| formula | space group | case | functional | result |
|---|---|---|---|---|
| Na3VO4 | I-42m | Mo substituting for V, under +2.4% of biaxial strain in the (001) plane, 1 in 4 | DFT-PBEsol | lattice parameter a 5.119 Å; unit cell dimension c 9.158 Å; average bond length at the dopant site (4 nearest neighbors) 1.820 Å; relative change in mean atomic volume -0.088 % |
| Mg2Ca | - | (10-10) thin film, roughly 11 Å in thickness, outermost Ca sites occupied by Ba | DFT-PBE | density of electronic states g(E) within roughly 0.2 eV on either side of the Fermi level 0.902 states/eV per atom |